DFT results

compound  space group  system  method  remark  result  measured
Au4PbBi  I-4m2  In on the Bi site (In_Bi), biaxial ε∥ = -0.8% on (001), doping level 1/4  DFT (LDA)  doubtful: it includes the strain energy of another functional's geometry  substitution energy 0.10 eV  -
In3GaN3As  P3m1  -  HSEsol  -  calculated gap between filled and empty levels 0.000 eV  -
Co2PtAl  Pmmm  -  EAM (force field)  without LO-TO splitting  highest zone-center phonon 299 cm-1  -
L12 PtNi3  Pm-3m  (111) surface, 4.2 Å film  DFT (LDA)  -  magnetic moment 0.64 μB/atom  -
CdSn3O4  Amm2  sheet, N = 2 layers  DFT-r2SCAN  -  calculated band gap 0.70 eV  -
wurtzite AgBr(11-20) surface  -  film thickness 17.4 Å  PBE0+D3(BJ)  -  electron affinity 4.00 eV  AgBr (Fm-3m): electron affinity 3.5 eV (approximate value)
TaSbO5  Pm  -  DFT (LDA)  -  lattice constant a 3.837 Å; lattice constant b 3.813 Å; lattice constant c 6.692 Å  -
TiHfNbC3  P3m1  neutral Nb-on-Hf antisite defect (Nb_Hf), 24 atoms per supercell, pure elements as reference  PET-OMat-S (machine-learned potential)  -  formation energy 0.86 eV  -
TaMoSe3Te  P3m1  neutral Mo-on-Se antisite defect (Mo_Se) (site 1 of 3), 24 atoms per supercell, pure elements as reference  rev-vdW-DF2  -  formation energy 3.50 eV  -
Ta2MoCN2(010) surface  Amm2  film thickness 9.1 Å  DFT-PBEsol  -  work function 4.45 eV  -
GaSe  -  neutral Se vacancy in a sheet, under -0.8% of biaxial strain in its plane, 36-atom cell, Ga-rich  MACE-MPA-0+D3(BJ) (machine-learned potential)  -  formation energy 1.38 eV  -
zincblende GaAs(110) surface  F-43m  film thickness 14.2 Å  PBE+D3(BJ)  -  electron affinity 4.17 eV  electron affinity 4 eV ((110) face, disordered oxygen-covered surface, in UHV)
TaWS2Se2  P3m1  Sb substituting for Se (site 1 of 4), 1 in 12  DFT (LDA)  doubtful: the average over energy may be far from the value at the Fermi level itself, and can even change the other way  density of states within about 0.4 eV of the Fermi level 0.367 states/eV per atom  -
RbAu(110) surface  Pm-3m  film thickness 8.9 Å  TPSS  doubtful: it includes the strain energy of another functional's geometry  surface energy 0.14 J/m2  -
CsY2CAs  P4mm  Ca on the Y site (Ca_Y), +1% biaxial strain in the (001) plane (indexed on the ordered cell), 12.5% Ca doping  DFT-PBE  -  lattice constant a 4.844 Å; lattice constant c 7.606 Å; mean distance from the doped site to its 2 nearest neighbours 2.593 Å; change in volume per atom 0.009 %  -
TiMoS2Se2  P-6m2  neutral missing Se atom (v_Se), 24-atom supercell  r2SCAN+D3(BJ)  -  mean outward shift of the defect site's first shell of neighbours -0.040 Å; largest shift of a host atom 0.044 Å  -
L12 CuPt3  Pm-3m  -  DFT (LDA)  -  volume 13.8 Å³/atom  -
3R-MoSSe  R3m  sheet, N = 3 layers  optB86b-vdW  -  hole mass (harmonic mean over directions) 0.953 m_e  -
Sc2Pt3Si2  Pbam  -  optB88-vdW  doubtful: it includes the strain energy of another functional's geometry  formation energy -1.14 eV/atom  -
TiSn3S8  R-3m  Al on the Sn site (Al_Sn), 1 in every 6 substituted  DFT-r2SCAN  -  lattice constant a 7.248 Å; lattice constant c 17.34 Å; mean distance from the doped site to its 6 nearest neighbours 2.439 Å; change in volume per atom -2.747 %  -
HfSiO4  F-43m  neutral missing Hf atom (v_Hf), 24 atoms per supercell, pure elements as reference  DFT-PBEsol  -  formation energy 18.00 eV  -
Ag2AuSn  P3m1  Cd on the Ag site (Cd_Ag) (next to 9 Ag and 3 Sn), with 12.5% cadmium  DFT (LDA)  doubtful  density of states within about 0.4 eV of the Fermi level 0.332 states/eV per atom  -
ordered AlP0.5As0.5(11-20) surface  R3m  film thickness 3.9 Å  DFT-r2SCAN  -  electron affinity 3.69 eV  -
1T-NiTe2  -  -  SevenNet-0 (machine-learned potential)  -  formation energy -0.25 eV/atom  formation enthalpy -21 kcal/mol (298 K)